| compound | space group | method | result |
|---|---|---|---|
| intermetallic Li3SmMg4 | I-42d, tetragonal | DFT (r2SCAN) | E_f -0.02 eV per atom |
| intermetallic MgCuGa | Imma, orthorhombic | DFT (r2SCAN) | atomic volume 15.4 Å³ per atom |
| HgCH3Cl | P21/m, monoclinic | r2SCAN+D4 | atomic volume 16.2 Å³ per atom |
| Cs3FeO3 (cesium iron oxide) | C2/m, monoclinic | r2SCAN+rVV10 | atomic volume 22.7 Å³ per atom |